Task: estimate the DFT-r2SCAN result for Nb5VRh2 [P-4m2].
Answer: incompressibility 209 GPa

Task: estimate the DFT-r2SCAN result for Ca3In2Rh [C2/c].
Answer: CIELAB lightness L* 78, a* -2, CIE b* 3 and metric chroma C*_ab 3

Task: estimate the r²SCAN shifted to the HSE06 gap result for Ga3PSe3 [Pmn21].
Answer: calculated E_onset − E_g 0.45 eV, direct absorption onset at α = 10 μm⁻¹ 3.33 eV, absorption coefficient at 589 nm from direct transitions 0.97 per μm and limiting efficiency of a 0.5-micrometre-thick solar cell based on the direct absorption spectrum 17.6 %

Q: What does DFT-r2SCAN give for Sr2MgAg2 [P4/mbm]?
A: The strontium electric field gradient (V_zz) is -2.09 ×10²¹ V/m², the strontium electric field gradient (EFG) asymmetry parameter is 0.80, the magnitude of the Sr quadrupole coupling constant is 15.4 MHz, the max. NQR freq. (Sr) is 2.43 MHz, the magnesium electric field gradient (V_zz) is 0.72 ×10²¹ V/m² and the magnesium electric field gradient (EFG) asymmetry parameter is 0.00.

Q: What does DFT-r2SCAN give for AsBePSi [Cc]?
A: The rigidity modulus is 70.1 GPa, the Young's modulus is 168 GPa, the Poisson's ratio is 0.20, the density is 3.34 g/cm³, the bulk modulus (K) is 91.6 GPa and the universal elastic anisotropy (A_U) is 0.28.

Task: estimate the DFT-r2SCAN result for Tl2PdF4 [I4/mmm].
Answer: formation energy from the elements -1.72 eV per atom

Q: What does r²SCAN+U give for Cs4O12Pu3Rb [I4/mmm]?
A: The net magnetic moment μ is 0.15 μB/atom.

Task: estimate the r²SCAN+rVV10 result for Li3Pb2Se6U [C2/m].
Answer: volume 24.5 Å³ per atom

Q: What does DFT-r2SCAN give for Ti6CoGa2 [P-62m]?
A: The DOS at E_F is 1.06 per eV per atom.

Q: What does r²SCAN+rVV10 give for IrSbTh [F-43m]?
A: The energy separation ΔE to the next valence band is 0.00 eV.

Task: estimate the DFT-r2SCAN result for Ti5CuGa4 [P4/mmm].
Answer: copper electric field gradient (V_zz) -3.70 ×10²¹ V/m², copper electric field gradient (EFG) asymmetry parameter 0.03, magnitude of the Cu quadrupole coupling constant 19.7 MHz and max. NQR freq. (Cu) 9.84 MHz

Q: What does r²SCAN+rVV10 give for AgEuRaS3 [C2/m]?
A: The Ag local moment is -0.10 Bohr magnetons and the Eu local moment is 6.41 Bohr magnetons.

Q: What does DFT-r2SCAN give for LiRuO4 [Cmcm]?
A: The unscreened Drude plasma energy is 1.12 eV, the unscreened plasma energy (minimum over polarisation directions) is 0.88 eV, the lowest volume plasmon energy E_p is 0.73 eV, the width of the transparent window on the high-energy side of the plasmon is 1.99 eV, the total solar absorptance of an opaque surface is 81 % and the T_lum (film thickness 10 nm) is 85 %.

Task: estimate the r²SCAN+rVV10 shifted to the HSE06 gap result for Cs2AgCl3 [Pnma].
Answer: direct absorption onset at α = 1 μm⁻¹ 4.66 eV, calculated E_onset − E_g 0.10 eV, direct absorption onset at α = 10 μm⁻¹ 5.37 eV, absorption coefficient at 589 nm from direct transitions 0.00 per μm and limiting efficiency of a 0.5-micrometre-thick solar cell based on the direct absorption spectrum 0.0 %

Task: estimate the DFT-r2SCAN result for Ru2GaAl [P4/mmm].
Answer: real part of the relative permittivity at 633 nm -2.2 and dielectric loss factor ε″ at 633 nm wavelength 3.5

Q: What does DFT-r2SCAN give for S5Sc5Si [C2/m]?
A: The rigidity modulus is 58.3 GPa, the Young's modulus is 142 GPa, the Poisson's ratio is 0.22, the density is 3.16 g/cm³, the bulk modulus (K) is 83.3 GPa and the universal elastic anisotropy (A_U) is 0.37.